According to PBEsol ΔSCF on r2SCAN+rVV10 geometries, a C atom (in a molecule with no bond to the surface; bonded to 3 H and C; one of 8 alike) of intact adsorbed Hf(NEt2)4 on α-cristobalite SiO2(101) with 2.4 OSiMe3 and 2.4 OH per nm² (coverage 0.61 per nm²) (remark: not checked against measurements; one of several forms of this termination) has a core-level C 1s binding-energy shift (relative to C bonded to 3 H and C in gaseous Hf(NEt2)4) of -0.63 eV.

According to HSE06 ΔSCF on r2SCAN+rVV10 geometries, a C atom (in C12H33HfN4; bonded to 3 H and C; one of 4 alike) of reacted Hf(NEtMe)4 (turned into C12H33HfN4 (with H from the slab, on Hf and O)) on hydroxylated monoclinic HfO2(-111) slab carrying 2.3 terminal OH groups, 2.3 bridging OH groups and 2.3 H2O molecules per square nanometer of surface (surface coverage 0.76 nm⁻²) (remark: not checked against measurements; other products may be lower) has a shift in C 1s binding energy from that of C bonded to 3 H and another C in tetrakis(ethylmethylamino)hafnium vapour of -0.35 eV.